Calculated properties

We ran rev-vdW-DF2//r²SCAN+rVV10 on NF₃ on the 2×1 reconstructed Si(100) surface terminated by one F per dimer atom (coverage 0.85 per nm², reacted: split into N (on Si) and 3 × F (on Si), 3 F-N bonds opened) (remark: not checked against measurements; other products may be lower) and found that its reactive adsorption energy from the gas (negative if exothermic) is -11.76 eV.
When O on P's site next to Zn on Ga's site in zinc-blende GaP (F-43m) (charge -1, spin 1/2, about Cs symmetry, nucleus: P with 4 Ga at 2.36 to 2.37 Å, 6.0 Å from the atom with the most spin, mean of 2 alike) is calculated with DFT-HSE06 (remark: this charge is never the stable one), the net spin on the atom (in its Voronoi cell) is 0.018 electrons, the net s spin on the atom (in its PAW sphere) is 0.003 electrons and the net p spin on the atom (in its PAW sphere) is 0.008 electrons.